Simulation summary

Formula  Functional  Remark  Result
gas-phase ion-pair process e⁻ + AlH₂(OSiH₃) → AlH₂⁺ + SiH₃O⁻ + e⁻  CCSD(T)//ωB97X-D3(BJ)  not checked against measurements  0 K thermochemical limit for the reaction 9.75 eV
splitting of a free TiHF molecule into neutral TiH and F fragments  ωB97M-V//ωB97X-D3(BJ)  not checked against measurements  bond cleavage energy at 0 K 6.33 eV
gas-phase dissociation IrCp(CO)(NH3)⁺ → IrCp(CO) + NH3⁺  ωB97M-V//ωB97X-D3(BJ)  not checked against measurements; a ground state's spin is unsure  dissociation energy (T = 0 K) 5.63 eV
decomposition of the OH adsorbate to H and O adatoms on mixed Co/Si-terminated CoSi(100)  optB88-vdW//rev-vdW-DF2  the same calculation in rev-vdW-DF2 missed its lab check  reaction barrier measured from the adsorbed reactant 1.20 eV